First-principles data

At the r2SCAN with semicore states level, an O atom (bonded to 3 Ga at 1.81 to 1.97 Å) in amorphous Ga-Zn oxide (Ga:Zn = 2:1) (defect-free, quenched sample 8) (remark: such values missed their lab check; a learned potential made the glass) shows an oxygen-17 quadrupolar coupling C_Q of 4.72 MHz.
According to TASK, N_O-H complex near the a-Al2O3/a-InGaZnO4 interface (6.6 Å into the a-InGaZnO4 from interface 2) (remark: one site in one model; a metastable level in HSE06; the glass itself may hold the carrier; the passivant doesn't stay bonded at the defect; includes a wider rearrangement of the stack; the same calculation in HSE06 missed its lab check) has a +1/0 trap level above the valence band edge of amorphous InGaZnO4 of 0.08 eV.
At the optB86b-vdW on r2SCAN geometries level, interstitial Sn in TiSi2 (Cmcm) (remark: not checked against measurements; it pushes an atom of Si off its site) shows a heat of solution of Sn from bulk tin of 5.76 eV.
According to r2SCAN+rVV10, the etch step CCl4(g) → CCl3 (on 1 Si) + Cl (on 1 Si), where the CCl3 is held only through its Cl, with no bond from its C to the surface (CCl4 breaking its C-Cl bond) on adsorbate-free 4H-SiC(11-20) (cell area 1.07 nm²) (remark: not checked against measurements; a far lower form of the product probably exists) has an Ea,rev of 0.37 eV.
At the hybrid DFT (HSE06) level, a substitutional chlorine impurity (Cl_O) in amorphous InGaZnO4 (fourfold O site in the pristine host, with Zn at 1.91 Å and In at 2.16, 2.16 and 2.29 Å) (remark: a learned potential made the glass; not checked against measurements; one site in one model) shows an O vacancy filling energy relative to ½Cl2 (q = 0 empty, q = +1 filled, EF at the CBM, negative if exothermic) of -1.22 eV and an O vacancy filling energy relative to ½Cl2 (q = +2 empty, q = +1 filled, EF at the CBM, negative if exothermic) of -2.16 eV.
At the optB88-vdW on rev-vdW-DF2 geometries level, an ordered monolayer of the carboxylic acid C12H25NO2 (R-COOH → RCOO* + ½ H2, R = 11-aminoundecyl) on Co(0001) (clean surface) (grafting density 3.81 molecules/nm², 1 per simulation cell) (remark: not checked against measurements) shows a reaction energy per molecule relative to the uncoated surface and gas-phase molecules (negative = favorable) of -2.46 eV.
According to LAK on r2SCAN geometries, an O atom (bonded to 1 Ga and 2 Zn at 1.83 to 1.98 Å) in a-InGaZnO (In:Ga:Zn = 1:3:6) (quenched structure 5, no defects) (remark: such values missed their lab check; a learned potential made the glass; the sign means little, as η is near 1) has an oxygen-17 quadrupolar coupling C_Q of 4.64 MHz.
At the r2SCAN+rVV10 level, the reaction Ge-O-H* + SiH3(NiPr2) → Ge-O-SiH3* + HNiPr2 (next cycle's ligand exchange; following O-H* + GeCl4 → O-GeCl3* + HCl and then O-GeCl3* + H2O → O-GeCl2(OH)* + HCl and then O-GeCl2(OH)* + H2O → O-GeCl(OH)2* + HCl and then O-GeCl(OH)2* + H2O → O-Ge(OH)3* + HCl; the grafted Ge is bonded to one O of the surface) on α-cristobalite SiO2(101) with 4.9 single silanols per nm² (1.63 nm² cell) shows a position of the slab's highest filled level on the vacuum scale prior to the reaction step of -8.07 eV, a slab LUMO energy relative to vacuum before the reaction step of -1.61 eV, a post-reaction HOMO level of the slab relative to E_vac (any gaseous by-product removed) of -7.90 eV and a position of the reacted slab's lowest empty electronic state relative to E_vac after release of any product gas of -1.88 eV.
At the rev-vdW-DF2//r2SCAN+rVV10 level, the reaction Cu(acac)2 → Cu(acac)* + acac* (dissociative adsorption) on Cu(111) surface, no adsorbates or surface termination groups (surface supercell of 0.88 nm²) (remark: not checked against measurements) shows a reaction energy from separated reactants to product of -1.78 eV.
At the r2SCAN+rVV10 on rev-vdW-DF2 geometries level, an ordered monolayer of the amine C10H6F17N (R-NH2 → RNH2*, R = 1H,1H,2H,2H-perfluorodecyl) on unpassivated (110) face of rutile-structured GeO2 (grafting density 2.24 molecules/nm², 2 per simulation cell) (remark: not checked against measurements; sensitive to the slab's thickness) shows a reaction energy per molecule relative to the uncoated surface and gas-phase molecules (negative = favorable) of -2.85 eV.
At the r2SCAN+rVV10 level, the band of the C-O stretch of CO bonded to Ru (mixed with the C-O stretch of CO bonded to Al; the higher in wavenumber of 2 such; one mode per cell) at the reacting site after the step Ru(dmbd)(CO)3 → Ru(dmbd)(CO)2* + CO* (dmbd = 2,3-dimethylbutadiene) on bare (111)-oriented Al (simulation cell of 1.1 nm²) (remark: such values missed their lab check in r2SCAN+rVV10; the product may have lower forms) shows a harmonic normal-mode frequency of 2013 1/cm and a harmonic wavenumber after deuteration (H → D) of 2013 1/cm.
At the RPBE//r2SCAN+rVV10 level, the reaction O(surface) + H2S(g) → S(surface) + H2O(g) on initially bare α-Al2O3(0001), after replacing 10.2 O per nm² by S (cell area 1.37 nm²) (remark: not checked against measurements; a rebuilt layer, which a real surface needn't reach) shows a coverage-averaged reaction energy, 0 → this coverage of 0.54 eV and an average reaction energy from 7.3 per nm² to this coverage of 1.10 eV.
According to LAK + Landauer transport, F at the (21-31) twin boundary in hcp Ru (substituting for Ru, 3.21 solute atoms per nm²) (remark: the same calculation in r2SCAN missed its lab check on pure metals' clean boundaries; the solute changed the boundary's structure; may not be converged) has a ΔRA relative to the clean boundary of 0.136 fΩ m², an areal resistance of 0.914 fΩ m², an average probability of electron reflection of 58.1 % and a Landauer conductance per unit cross-sectional area of 0.6356 ×10¹⁵ S/m².
According to DFT (r2SCAN), one additional O atom incorporated in an amorphous Ti47N33O20 matrix (single cell, highest saddle point on the lowest-barrier percolation path, Ti neighbors at 1.79, 2.11 and 2.13 Å, no ZPE correction) (remark: not checked against measurements; exchange with the host's own atoms wasn't searched, and may be easier; for H in metallic glasses such barriers are mostly above the measured ones; a learned potential made the glass) has an Ea,perm (per atom, vs. triplet O2 gas) of -1.94 eV and a diffusion energy barrier of 2.91 eV.
At the PBEsol on r2SCAN geometries level, Ga incorporated on the Al sublattice in PtAl2 (Fm-3m) (chemical potentials bounded by the elemental phases or spontaneous vacancy formation, competing compounds not considered) (remark: not checked against measurements) shows a dissolution energy of Ga from bulk Ga (Pt-rich) of -0.90 eV and a dissolution energy of Ga from bulk Ga (Al-rich) of 0.40 eV.
At the DFT (r2SCAN) level, an O atom (of a hydroxyl; neighbours Ga at 1.88 Å (which has 4 O), Zn at 1.99 Å (4 O); H at 0.985 Å; 0.99 Å from the defect) at interstitial H (charge -1; as a hydroxyl; nearest metals Zn at 2.4 Å, Ga at 2.5 Å, Ga at 2.6 Å, Zn at 2.6 Å and Ga at 2.9 Å) in amorphous Ga-Zn-O with Ga:Zn = 1:1 (remark: not checked against measurements; a learned potential made the glass; metals trap two of the electrons; without the cell's charged background, about 0.2 eV higher per unit of positive charge; with the core hole its sign may differ) shows an O 1s XPS binding energy shift (initial-state approximation) referenced to the mean of all O sites in the defect-free film of 0.45 eV and an initial-state O 1s core-level binding energy shift relative to the same atom in the defect-free structure of 0.54 eV.
According to HSE06 on r2SCAN geometries, α-Ga2O3 (R-3c) containing 1.3×10²¹ cm⁻³ substitutional Ce on Ga sites (3.12% site fraction) (without spin-orbit coupling, periodic arrangement of neutral dopant atoms, undoped bulk r2SCAN cell dimensions) (remark: not checked against measurements; one dopant per cell can't show mixed charge states) has a number of mobile carriers per dopant in the bands of the host of 0.00.
At the PBEsol on HSE06 geometries level, a complex of a vacancy on the N sublattice and O incorporated on the N sublattice in BN (F-43m) (charge +1, spin 1/2, about Cs symmetry, nucleus: B with 3 N at 1.51 to 1.52 Å, 2.49 Å from the atom with the most spin, mean of 2 alike) (remark: this charge is never the stable one) shows an a_iso(¹¹B) of 31.3 MHz, a ¹¹B anisotropic hyperfine constant b (A∥ = a + 2b) of 7.20 MHz, a ¹¹B quadrupolar coupling constant CQ of 2.42 MHz and a ∫(ρ↑ − ρ↓) dV over the atom's Voronoi cell of 0.101 electrons.
According to ωB97M-V/C-PCM//B3LYP-D4, water-induced Ge–O bond scission in aqueous Ge(OH)-OGeOH (a molecular model of GeO) (in neat water with 3 additional explicit waters, associative route) (remark: this method missed its lab check; no saddle was found, so a constrained structure stands in for it) has a first transition-state free energy referenced to the reactants at infinite separation (germanium–oxygen bond formation, 25 °C) of 23.4 kJ mol⁻¹.
At the harmonic transition-state theory on r2SCAN+rVV10//rev-vdW-DF2 level, the elementary step Ir(1,3-cyclohexadiene)* + O* → Ir(cyclo[CH2CHCHCHCHCH])* + OH* over Ir(100) (chd: 1,3-cyclohexadiene) (remark: the same calculation in rev-vdW-DF2 missed its lab check on barriers) shows a 200 °C forward rate constant per site at unit coverages, log10(k/s⁻¹) of 4.7, a 300 °C forward rate constant per site at unit coverages, log10(k/s⁻¹) of 6.1, a 400 °C forward rate constant per site at unit coverages, log10(k/s⁻¹) of 7.1 and a log10(k_rev/s⁻¹) at 300 °C, per site at unit coverages of 1.7.
At the DFT (r2SCAN) level, Zr on Si's site near the interface of Hf0.5Zr0.5O2/SiO2 on Si(001) (0.8 Å into the amorphous SiO2 from interface 3, the second interface of SiO2 with Hf0.5Zr0.5O2, at a site bonded to 4 O, Fermi level at the VBM of Si, against hcp Zr and Si) (remark: one site in one model; not checked against measurements) shows a formation energy, charge state 0 of -0.31 eV.
At the DFT (r2SCAN) level, a complex of Si incorporated on the Hf sublattice and La incorporated on the Zr sublattice in HfZrO4 (Pc) (-1 charge state, polar o-phase, Hf and Zr ordered on alternate (001) planes) (remark: such values missed their lab check) shows an O 1s EB(defective) − EB(pristine) in the initial-state picture for an atom 1.1 Å from the defect centre of -0.04 eV, an initial-state O 1s core-level binding-energy shift relative to the perfect crystal (single atom 2.1 Å from the defect center, lower value of the 2 inequivalent sites at that distance) of -0.21 eV, an initial-state O 1s core-level binding energy shift relative to the pristine crystal for an atom 2.1 Å from the defect center (higher value of 2 inequivalent site types at that distance) of 0.31 eV, an O 1s EB(defective) − EB(pristine) in the initial-state picture for an atom 2.4 Å from the defect centre of 0.14 eV, an O 1s EB(defective) − EB(pristine) in the initial-state picture for an atom 3.0 Å from the defect centre of -0.24 eV and an O 1s EB(defective) − EB(pristine) in the initial-state picture for an atom 3.1 Å from the defect centre of -0.46 eV.
At the G0W0@ωB97X-D3(BJ)//ωB97X-D3(BJ) level, gaseous BiO (name: bismuth monoxide) (remark: not checked against measurements) shows a vertical ionization energy from occupied level 1 (counted from the HOMO, degenerate levels as one) of 7.7 eV, a vertical ionization energy from occupied level 2 (counted from the HOMO, degenerate levels as one) of 10.0 eV, a vertical ionization energy from occupied level 3 (counted from the HOMO, degenerate levels as one) of 10.4 eV, a vertical ionization energy from occupied level 4 (counted from the HOMO, degenerate levels as one) of 10.6 eV, a vertical ionization energy from occupied level 5 (counted from the HOMO, degenerate levels as one) of 10.9 eV and a vertical ionization energy from occupied level 6 (counted from the HOMO, degenerate levels as one) of 11.2 eV.
According to TASK, a single silicon vacancy near the boundary between SiO2 and (001) Si0.5Ge0.5 epitaxially strained to Si (0.9 Å into the Si0.5Ge0.5 from interface 1, at a site bonded to 1 Ge + 2 O + 1 Si) (remark: one site in one model; the defect moves or rebonds away from this site; not converged with the cell's size; the same calculation in HSE06 missed its lab check) has a U_eff (q = -1) of 1.51 eV.
At the LAK on r2SCAN geometries level, an O atom (bonded to 1 In and 3 Zn; 2.78 Å from the defect) at an O vacancy (charge 0; the missing O was bonded to 1 In and 3 Zn; nearest metals Zn at 1.5 Å, Zn at 1.5 Å, In at 2.1 Å, Zn at 2.5 Å and Zn at 3.0 Å) in amorphous In-Zn-O with In:Zn = 1:3 (remark: such values missed their lab check; a learned potential made the glass; it may ionize in a larger cell) shows an oxygen-17 quadrupolar coupling C_Q of -3.09 MHz.
At the r2SCAN with semicore states level, a Ga atom (bonded to 5 O at 1.81 to 2.11 Å) in amorphous In-Ga-O with In:Ga = 1:1 (quenched structure 7, no defects) (remark: such values missed their lab check; a learned potential made the glass) shows a C_Q(⁷¹Ga) of -34.1 MHz.
According to hybrid DFT (HSE06), interstitial Pt in Cu2O (Pn-3m) (atoms exchanged with reservoirs of the pure elements) (remark: a lower state may be missing; a hybrid suits this metal reservoir poorly; not checked against measurements) has a formation energy ΔEf with the Fermi level at the center of the bandgap of 3.00 eV, a defect charge state q (EF at midgap) of 0.00 e and a formation energy E_f of the defect with charge 0 for a Fermi level at the top of the valence band of 3.00 eV.
According to hybrid DFT (HSE06), Sb on La's site in hexagonal La2O3 (P-3m1) (net spin 1 μB at charge +1 and 0 μB at charge 0) (remark: one charge is never the lowest (negative U); such values missed their lab check) has a PL band width W(0 K) for electron capture by the +1 state of 0.54 eV.
According to PBEsol on HSE06 geometries, a complex of Lu incorporated on the Hf sublattice and C incorporated on the O sublattice in monoclinic HfO2 (charge 0, spin 1/2, on the O site with 3 Hf at a mean 2.08 Å, about C1 symmetry, nucleus: O with 1 C at 1.47 Å and 3 Hf at 2.21 to 2.22 Å, 1.47 Å from the atom with the most spin) has an isotropic hyperfine interaction with the oxygen-17 nucleus of -4.70 MHz, a ¹⁷O dipolar hyperfine coupling T (A∥ = a_iso + 2T) of -11.5 MHz, an e²qQ/h for ¹⁷O of -6.95 MHz and a ∫(ρ↑ − ρ↓) dV over the atom's Voronoi cell of 0.072 electrons.
At the DFT (PBEsol) level, diffusion of Mn along the fcc Rh Σ5 (310)[001] symmetric tilt GB (remark: the same calculation in r2SCAN missed its lab check) shows an E_seg relative to the most stable bulk Rh site (negative = bound) of 0.07 eV.
At the DFT (r2SCAN) level, a Zn atom (bonded to 4 O; 3.06 Å from the defect) at interstitial H (charge +1; as a hydroxyl; nearest metals Ga at 2.4 Å, Ga at 2.4 Å, Zn at 2.4 Å, Ga at 2.8 Å and Zn at 3.1 Å) in amorphous In-Ga-Zn oxide (In:Ga:Zn = 1:4:1) (remark: such values missed their lab check; a learned potential made the glass) shows a ⁶⁷Zn quadrupolar coupling constant C_Q of 18.2 MHz and an EFG asymmetry parameter η of 0.62.
At the LAK on r2SCAN geometries level, an In atom (bonded to 5 O and 1 H; to 6 O without the defect; 2.40 Å from the defect) at an O vacancy holding two H (charge 0; as two H on metals; the missing O was bonded to 4 In; nearest metals In at 1.7 Å, In at 2.4 Å, In at 2.4 Å, In at 2.8 Å and Zn at 3.7 Å) in amorphous In-Zn-O with In:Zn = 2:1 (remark: such values missed their lab check, which had only other elements; a learned potential made the glass; includes a lasting rearrangement of the glass) shows a nuclear quadrupole interaction constant C_Q(¹¹⁵In) of -88 MHz.